Simulation summary

cubic Ba2NdFeO6 (space group No. 225) / r2SCAN+U / B_0: 136 GPa